With LDA, we obtain for MnS2 (space group Pa-3) (no spin) a total energy relative to the ferromagnetically initialized calculation of 147.7 meV per Mn atom.

With PW91, we obtain for MnPd₂Sb (space group P4/mmm) (non-spin-polarized) (remark: doubtful: it includes the strain energy of another functional's geometry) a total energy relative to the ferromagnetically initialized calculation of 1210 meV per Mn atom.

With GGA-PBEsol, we obtain for barium manganese fluoride (space group Cmc2₁) (non-spin-polarized) (remark: doubtful: it includes the strain energy of another functional's geometry) a total energy relative to the ferromagnetically initialized calculation of 2684 meV per Mn atom.

With GGA-PBE, we obtain for Mn₂HgTe₃ (space group I-4m2) ((100)-layered antiferromagnetic order) (remark: doubtful: it includes the strain energy of another functional's geometry) a total energy relative to the ferromagnetically initialized calculation of -81.60 meV per Mn atom.

With r²SCAN, we obtain for LaMnSi (space group P4/nmm) ((100)-layered antiferromagnetic order) (remark: doubtful: it includes the strain energy of another functional's geometry) a total energy relative to the ferromagnetically initialized calculation of -247.8 meV per Mn atom.

With LDA, we obtain for manganese diselenide (space group Pa-3) ((111)-layered antiferromagnetic order) (remark: doubtful: it includes the strain energy of another functional's geometry) a total energy relative to the ferromagnetically initialized calculation of 39.17 meV per Mn atom.

Calculations on Mn5Ga3Al2 (space group C2/m) (no spin) with GGA-PBEsol (remark: doubtful: it includes the strain energy of another functional's geometry) yield a total energy relative to the ferromagnetically initialized calculation of 379.5 meV per Mn atom.

With GGA-PBE, we obtain for InScMn₂O₆ (space group P-3m1) ((0001)-layered antiferromagnetic order) (remark: doubtful: it includes the strain energy of another functional's geometry) a total energy relative to the ferromagnetically initialized calculation of -0.01 meV per Mn atom.

Calculations on NaLaMn2O6 (space group P4/mmm) (no spin) with LDA (remark: doubtful: it includes the strain energy of another functional's geometry) yield a total energy relative to the ferromagnetically initialized calculation of 282.0 meV per Mn atom.

With GGA-PBE, we obtain for KLaMn₂O₆ (space group P4/mmm) (non-spin-polarized) (remark: doubtful: it includes the strain energy of another functional's geometry) a total energy relative to the ferromagnetically initialized calculation of 984.1 meV per Mn atom.

Calculations on K₃NaMnCl₆ (space group R-3c) ((0001)-layered antiferromagnetic order) with PBE+U (remark: doubtful: it includes the strain energy of another functional's geometry) yield a total energy relative to the ferromagnetically initialized calculation of 0.37 meV per Mn atom.

Calculations on LaMnZn₂ (space group P4/mmm) ((110)-layered antiferromagnetic order) with PW91 (remark: doubtful: it includes the strain energy of another functional's geometry) yield a total energy relative to the ferromagnetically initialized calculation of 79.61 meV per Mn atom.